First-principles data

compound & case & functional & remark & specific resistance of one spin channel alone (spin up) [fΩ m²] & specific resistance of one spin channel alone (spin down) [fΩ m²] \\
\hline
fcc Rh Σ11 (113)[1$\bar{1}$0] symmetric tilt GB with Mn at the boundary & substitutional solute on the Rh site, 8.35 atoms nm⁻² & LDA + Landauer transport & the same calculation in r2SCAN missed its lab check on pure metals' clean boundaries; what a magnetic solute adds depends strongly on the functional; may not be converged & 0.529 & 1.23 \\